First-principles data

According to PET-OMat-S (machine-learned potential), an ultrathin sheet of SrPbPI (remark: without LO-TO splitting) has a highest zone-center phonon frequency of 249 cm⁻¹.
At the r2SCAN meta-GGA level, Li2FeTe2 [P-4m2, #115] (remark: not the ground state) shows a density of states within about 0.2 eV of the Fermi level of 0.180 states/eV per atom, a spin polarisation near the Fermi level of -99.46 % and a largest spin moment on one atom of 3.479 μB.
According to DFT (PBEsol), rock-salt SnTe [Fm-3m] (+1% biaxial strain in the (001) plane) (remark: without LO-TO splitting) has a highest zone-center phonon frequency of 26 cm⁻¹. Experimentally, unstrained SnTe (rock salt, Fm-3m) has a zone-centre TO phonon of 3.2 meV (4 K).
According to RPBE, K4SnS4 [P-43m, #215] (-0.75% biaxial strain in the (001) plane) has a mean electron effective mass of 0.46 electron masses.